DFT results

Formula, Space group, Method, Result
Ba5AgIn4, "P4/mmm, tetragonal", DFT (r2SCAN), optical absorption per unit volume of a small spherical particle in water between 400 and 700 nm 33 μm²/μm³; optical absorption per unit volume of a small spherical particle in water between 700 and 1350 nm 7.3 μm²/μm³
InAl2Ge2, P-3m1, DFT (r2SCAN), "ħω_p 4.89 eV; Fermi-surface rms average of vF 7.44 ×10⁵ m/s; resistivity–mean free path product (ρλ) 17.4 ×10⁻¹⁶ Ω m²; ωp,min 4.84 eV; highest plasma frequency ωp in any direction 4.92 eV; resistivity scaling figure of merit ρλ for the best axis 17.2 ×10⁻¹⁶ Ω m²"
RbGaCl3, "P2_1/c, monoclinic", r2SCAN+rVV10, Rb 4p orbital occupancy per atom 6.0; barycentre of the filled part of the Rb 4p band referenced to the valence band edge Ev -9.39 eV; Ga 4s orbital occupancy per atom 1.0; barycentre of the filled part of the Ga 4s band referenced to the valence band edge Ev -6.30 eV; Ga 4p orbital occupancy per atom 1.6; Cl 3p orbital occupancy per atom 5.5
Rb2FePu3O12, C2/m, r2SCAN+U, principal EFG component Vzz at the Rb site -0.55 ×10²¹ V/m²; asymmetry parameter of the electric field gradient at Rb 0.32; Rb quadrupolar coupling constant CQ (absolute value) 1.78 MHz; highest Rb NQR frequency 0.905 MHz; principal EFG component Vzz at the Fe site 3.84 ×10²¹ V/m²; asymmetry parameter of the electric field gradient at Fe 0.20